Calculated properties

At the HSE06 level, Cl on the C site in 3C-SiC (charge state +1) (remark: from a small supercell, whose images affect the defect strongly) shows an isotropic on-site force constant of Cl of 9.7 eV/Å².